DFT results

Task: estimate the r2SCAN+rVV10 result for HfCl4 adsorbed on a full inhibitor layer of benzoic acid (bound by PhCOOH + OH* → C7H5O2* + H2O; 3.4 per nm²), less one molecule per cell, on amorphous SiO2 with 4.1 OH per nm² (1.45 nm² cell) (remark: not checked against measurements; one patch of a glass that a learned potential made; the slab has a lower form).
Answer: molecular adsorption energy (negative if bound) -1.61 eV

Task: estimate the r2SCAN+rVV10 result for (cyclopentadienyl)tris(dimethylamido)zirconium adsorbed on a full inhibitor layer of butanethiol (bound by BuSH + OH* → C4H9S* + H2O; 3.3 per nm²), less one molecule per cell, on amorphous HfO2 with 6.7 OH/nm² (A = 1.19 nm² per cell) (remark: not checked against measurements; one patch of a glass that a learned potential made).
Answer: molecular adsorption energy (negative if bound) -1.01 eV

Task: estimate the optB88-vdW//r2SCAN+rVV10 result for HfCl4 adsorbed on a full inhibitor layer of 1,2-ethanedithiol (bound by ethanedithiol → C2H5S2* + ½ H2; 6.1 per nm²), less one molecule per cell, on bare Cu(111) (1.48 nm² cell) (remark: not checked against measurements; the reference layer relaxed to a lower form).
Answer: molecular adsorption energy (negative if bound) -1.27 eV

Q: What does r2SCAN+rVV10 give for bis(acetylacetonato)dicarbonylruthenium adsorbed on a full inhibitor layer of acetylacetone (enol) (bound by Hacac → C5H7O2* + ½ H2; 2.5 per nm²) on clean Ru(0001) (A = 1.57 nm² per cell) (remark: not checked against measurements; the adsorbed precursor has a lower state, perhaps behind a barrier; the inhibitors move aside, over an unknown barrier)?
A: The molecular adsorption energy (negative if bound) is -1.19 eV.

Q: What does optB88-vdW//r2SCAN+rVV10 give for MoCl5 adsorbed on a full inhibitor layer of imidazole (bound by imidazole → C3H3N2* + ½ H2; 6.1 per nm²), less one molecule per cell, on clean W(110) (A = 1.48 nm² per cell) (remark: not checked against measurements; the adsorbed precursor is ionized, so this holds only at about one per cell; the inhibitors move aside, over an unknown barrier)?
A: The molecular adsorption energy (negative if bound) is -3.61 eV.

Task: estimate the rev-vdW-DF2//r2SCAN+rVV10 result for (cyclopentadienyl)indium adsorbed on a full inhibitor layer of butanethiol (bound by BuSH → C4H9S* + ½ H2; 5.9 per nm²), less one molecule per cell, on clean Mo(110) (A = 1.54 nm² per cell) (remark: not checked against measurements).
Answer: molecular adsorption energy (negative if bound) -0.32 eV

Task: estimate the rev-vdW-DF2//r2SCAN+rVV10 result for H2 adsorbed on a full inhibitor layer of pyrrole (bound by pyrrole → C4H4N* + ½ H2; 3.9 per nm²) on bare (100) face of TiN (A = 1.78 nm² per cell) (remark: r2SCAN+rVV10 missed its lab check on layers' densities and losses; includes a rearrangement of the surface).
Answer: molecular adsorption energy (negative if bound) -0.10 eV

Q: What does rev-vdW-DF2//r2SCAN+rVV10 give for MoO2Cl2 adsorbed on a full inhibitor layer of (dimethylamino)dimethyl(octyl)silane (bound by SiMe2(nOct)(NMe2) + H* → SiC10H23* + C2H7N; 2.7 per nm²), less one molecule per cell, on amorphous Al2O3 with 7.2 OH per nm² (1.11 nm² cell) (remark: not checked against measurements; it binds more strongly between the inhibitors; one patch of a glass that a learned potential made; the slab has a lower form)?
A: The molecular adsorption energy (negative if bound) is -0.45 eV.